Calculated properties

Task: estimate the hybrid DFT (HSE06) result for a phosphorus substitutional on aluminum (PAl) in ordered In0.25Al0.75As (No. 215) (alloy with an ordered atomic arrangement).
Answer: shortest P–As bond length, q = +2 2.38 angstrom, displacement of P from the lattice site in charge state +2 0.02 angstrom, shortest P–As bond length, q = -1 2.36 angstrom, displacement of P from the lattice site in charge state -1 1.20 angstrom, shortest P–As bond length, q = -2 2.35 angstrom and displacement of P from the lattice site in charge state -2 1.07 angstrom